Computed values

At the r2SCAN on r2SCAN+rVV10 geometries level, a surface Si atom (bonded to 3 O, and to O of the adsorbate; 1.8 Å below the adsorbate-free surface's top heavy atom) beside the adsorbed product of the step OH* + CF3COOH → O2CCF3* + H2O on amorphous SiO2 with 4.1 OH per nm² (coverage 0.69 per nm²) (remark: one small patch, and a learned potential made the glass; the surface is metastable, as it has a lower form; the product may have lower forms) shows a ground-state QTAIM charge of Si of 3.23 e and a QTAIM charge of Si in the presence of the core hole, including the hole's charge of 3.49 e. At the PBE0-D3(BJ) on r2SCAN+rVV10 geometries level, one N2 molecule in silicon oxycarbide (amorphous, 9 at% C, 0 at% H, model formula Si42C10O64) (at one cell's bottleneck, in a ring of 6 Si, 1 C and 5 O atoms, centred 1.73 Å from the nearest atom of the undisturbed glass, closest contact N to O 2.29 Å) (remark: not checked against measurements; the glass is a bond-switching model; for the intact gas, which may also react with the glass) shows a permeation barrier (highest point on the lowest-barrier path through the glass, relative to the free gas) of 2.85 eV and an energy barrier for diffusion along the easiest path through the glass (highest point minus lowest-energy site) of 3.18 eV. According to scalar-relativistic LDA, a two-atom system of uncharged Al and V in free space (lowest electronic state found, relative to the separate atoms) (remark: not checked against measurements) has an interatomic potential energy U(r) at r = 0.15 Å of 10367.2 eV, an interatomic potential energy U(r) at r = 0.2 Å of 5918.5 eV, an interatomic potential energy U(r) at r = 0.25 Å of 3734.8 eV, an interatomic potential energy U(r) at r = 0.3 Å of 2551.5 eV, an interatomic potential energy U(r) at r = 0.35 Å of 1752.1 eV and an interatomic potential energy U(r) at r = 0.4 Å of 1219.4 eV. At the r2SCAN+rVV10 level, the reaction Si3H8(g) → Si2H5* + SiH3* (dissociative adsorption) at the two atoms of one dimer (bare Ge and bare Ge) on 2×1-reconstructed Ge(001), otherwise H-terminated (2.56 nm² cell) (remark: this method missed its lab check on barriers; one fragment hasn't reached its own site) shows an Ea from the adsorbed state of 0.31 eV, a ΔETS with reactants at infinite separation as reference of -0.21 eV and an effective energy barrier (largest climb from any state to any later state on the path) of 0.31 eV. According to r2SCAN-D4/SMD//B3LYP-D4, the aqueous cleavage of the Si-C bond of SiF3-CH3 (a cluster model of a low-k organosilicate) by water (2 further explicit waters, in pure water, associative path) (remark: this method missed its lab check; the change with temperature is unreliable) has a lg(k/s⁻¹) per bond from Eyring theory in pure H2O at 80 °C of -8.6 and a lg(k/s⁻¹) per bond from Eyring theory in pure H2O at 160 °C of -6.4. At the BEEF-vdW on rev-vdW-DF2 geometries level, an ordered monolayer of the phosphonic acid C18H39O3P (R-PO(OH)2 → RPO3H* + ½ H2, R = octadecyl) on Mo(110) (clean surface) (3.58 molecules per nm², 1 per cell) (remark: not checked against measurements) shows a monolayer formation energy per molecule from the uncoated substrate and the vapor (negative values favorable) of -3.47 eV and a φ (uncoated substrate) of 4.79 eV. According to RPBE//r2SCAN+rVV10, the reaction PH3(g) → PH2* + H* (dissociative adsorption; PH2 goes to the Ga atom and H to the As atom) at two top atoms that surface each other across a trough (bare Ga and bare As) on clean (110) surface of GaAs (1.35 nm² cell) (remark: r2SCAN+rVV10 missed its lab check on barriers) has an Ea from the adsorbed state of 0.66 eV, a ΔETS with reactants at infinite separation as reference of 0.48 eV and a reverse barrier of 0.17 eV. According to harmonic transition-state theory on rev-vdW-DF2, the reaction Si2H6* → 2 SiH3* on Si-terminated tetragonal MoSi2(112) precovered with 12.1 O per nm² (1.24 nm² cell) (remark: this method missed its lab check on clean surfaces' barriers; the layer has a lower arrangement that the search missed; the surface itself rearranges; the layer rearranges into a lower form than its reference; may include a further rebuilding of the surface; only an estimate, as no saddle converged) has a log10 of the unblocked reaction probability per gas-surface encounter at 300 °C (no blocking by the layer) of -17.4.